- In7GaAsSb7 (space group #8), substitutional sulfur on the antimony site (S_Sb) (site 1 of 7), 1 in 21: PET-OMat-S (machine-learned potential) substitution energy E_sub -0.47 eV
- Sr2CuO3 (space group #71), substitutional rhodium on the strontium site (Rh_Sr), 1 in 10: r2SCAN (remark: doubtful: the cells may differ in a second way, such as a distortion that only some of them made, so their differences needn't come from the stated change) mean dopant-site bond length (CN = 7) 2.364 angstrom
- Nb6Mn5Ru (space group #71), (001) surface, 19.4 Å film: PBEsol work function Φ 4.43 eV
- InGa2B2P5 (space group #160): PBEsol lowest zone-center optical phonon frequency (negative if imaginary) 49.93 cm-1
- Mg3Ag2Ga4Al2 (space group #164), (10-10) surface, 7.6 Å film: LDA (remark: doubtful: it includes the strain energy of another functional's geometry) γ_surf 1.20 J m⁻²
- RbGeO6I (space group P312): HSE06 theoretical VBM–CBM gap 4.75 eV
- Sr2SbBr (space group #166), (11-20) surface, 9.5 Å film: HSE06 electron affinity (EA) 2.58 eV
- MgCd2Te2Se (space group P1): PET-OMat-S (machine-learned potential) G_H 13.60 GPa, Hill-averaged Young's modulus 36.40 GPa, ω_max(Γ) of the simulation cell 262.3 cm-1, mixing enthalpy with respect to Cc MgCd2Te3 and Cc MgCd2Se3 12.04 meV atom⁻¹, Voigt-Reuss-Hill Poisson ratio ν_VRH 0.338, isotropic aggregate V_P 3.388 km/s
- MgZn5S5Te (space group P3m1), neutral Zn vacancy (site 2 of 5), 48-atom cell, from the pure elements: r2SCAN+D3(BJ)-ATM (remark: doubtful) formation energy 3.15 eV
- NaAuI3 (space group #12), (010) surface, 8.1 Å film: r2SCAN E_vac − E_VBM 6.55 eV
- MoRu2Al, film with its surfaces parallel to the (110) planes, about 8 Å thick: MVS theoretical VBM–CBM gap 0.00 eV
- LaY3Ga4 (space group P4/mmm), Pb substituting for Ga, 1 in 16: HSE06 density of states within about 0.4 eV of the Fermi energy 0.385 states/eV per atom